Calculated properties

amorphous Ga-Zn oxide (Ga:Zn = 1:1), O atom (bonded to 2 Ga and 1 Zn; to 3 Ga and 1 Zn without the defect; 3.12 Å from the defect) at an O vacancy (charge +2; the missing O was bonded to 2 Ga and 1 Zn; nearest metals Zn at 1.6 Å, Ga at 2.2 Å, Ga at 2.6 Å, Zn at 3.2 Å and Ga at 3.3 Å)
functional: DFT-r2SCAN
remark: not checked against measurements; a learned potential made the glass; includes a lasting rearrangement of the glass; without the cell's charged background, about 0.2 eV higher per unit of positive charge; with the core hole its sign may differ
initial-state O 1s binding-energy shift (relative to its element's mean in the defect-free film): -0.35 eV
initial-state O 1s binding-energy shift (relative to the same atom without the defect): -0.68 eV

bare (110)-oriented tungsten surface, C atom (bonded to 2 H and 2 C) of intact adsorbed butanal, coverage 0.88 per nm²
functional: PBEsol ΔSCF on r2SCAN+rVV10 geometries
remark: its lab check passed, but had no case like this
core-level C 1s binding energy (from the Fermi level, calibrated to one measured line): 285.02 eV

amorphous In-Zn oxide (In:Zn = 1:5), H atom (neighbours Zn at 1.82 Å (which has 3 O), In at 2.04 Å (5 O); nearest O at 2.69 and 2.75 Å) at an O vacancy holding one H (charge +1; as H on metal; the missing O was bonded to 2 In and 2 Zn; nearest metals Zn at 2.0 Å, In at 2.2 Å, Zn at 2.3 Å, In at 2.4 Å and In at 2.8 Å)
functional: HSE06 on r2SCAN geometries
remark: such values missed their lab check, which had only other elements; a learned potential made the glass
quadrupole coupling C_Q of ²H: 0.029 MHz
field-gradient asymmetry η: 0.64

gaseous TiMeCl2, name: dichloro(methyl)titanium
functional: binary-encounter-Bethe (BEB) theory on G0W0 levels//ωB97X-D3(BJ)
remark: not checked against measurements
total electron-impact ionization cross section at 70 eV: 13.8 Å²
total electron-impact ionization cross section at 100 eV: 13.3 Å²
total electron-impact ionization cross section at 200 eV: 10.5 Å²
total electron-impact ionization cross section at 500 eV: 6.08 Å²
total electron-impact ionization cross section at 1000 eV: 3.67 Å²